First-principles data

Q: What does GGA-PBEsol give for rhombohedral Mg6ZnO7 (magnesium zinc oxide) in R-3m?
A: The static permittivity is 11.6.

Q: What does LDA+U give for cubic cobalt phosphoselenide in P213 (remark: doubtful)?
A: The static permittivity is 25.0.

Task: estimate the r2SCAN+D3(BJ) result for monoclinic Sc2AsPSe8 in C2 (remark: doubtful).
Answer: static permittivity 25.0

Q: What does r2SCAN meta-GGA give for tetragonal Na2ZnSnS4 (sodium zinc tin sulfide) in I-42m?
A: The static permittivity is 7.0.

Q: What does GGA-PBEsol give for tetragonal BaCa2PSb in P4mm?
A: The static permittivity is 14.1.

Task: estimate the r2SCAN+D3(BJ)-ATM result for CsK4CuO2Se in P4/mmm (+1.5% uniaxial strain along [001]).
Answer: static permittivity 8.1

Q: What does GGA-PBEsol give for rhombohedral Ca2LaTaO6 (calcium lanthanum tantalum oxide) in R-3?
A: The static permittivity is 29.1.
In the lab, Ca(La0.5Ta0.5)O3 (alloy, perovskite, P21/c) shows a static permittivity of 23 (ceramic, microwave frequency).

Q: What does GGA-PBEsol give for monoclinic Pb5CdSe6 (lead cadmium selenide) in C2/m (remark: doubtful)?
A: The static permittivity is 106.9.

Q: What does GGA-PBEsol give for orthorhombic MgGePAs in I212121 (remark: doubtful)?
A: The static permittivity is 13.2.

Q: What does r2SCAN+D3(BJ)-ATM give for monoclinic scandium sesquisulfide in P21/m?
A: The static permittivity is 15.9.

Q: What does PBEsol+U+D3(BJ)-ATM give for trigonal BeZn2Te3 (beryllium zinc telluride) in P3m1 (under 1 GPa pressure)?
A: The static permittivity is 9.9.

Task: estimate the r2SCAN meta-GGA result for Be4SO3 in P-43m.
Answer: static permittivity 9.3

Q: What does GGA-PBEsol give for tetragonal MgAg2GeS4 in I-4 (remark: doubtful)?
A: The static permittivity is 9.3.

Q: What does GGA-PBEsol give for tetragonal NaInPbO4 (sodium indium lead oxide) in I-4 (remark: doubtful)?
A: The static permittivity is 8.4.

Task: estimate the GGA-PBEsol result for tetragonal Li4SSe in P4/mmm.
Answer: static permittivity 7.7

Task: estimate the GGA-PBEsol result for monoclinic Li3PTeSe3 in Cm.
Answer: static permittivity 10.0